Within PBEsol, AlGa₂N₃ [I4̄m2] is found to have a polycrystalline shear modulus in the Voigt-Reuss-Hill approximation of 110.1 GPa, an isotropic Young's modulus in the Voigt–Reuss–Hill (VRH) scheme of 277.4 GPa, a second-order elastic constant C11 of 376.6 GPa, a second-order elastic constant C12 of 53.30 GPa and a second-order elastic constant C13 of 151.1 GPa.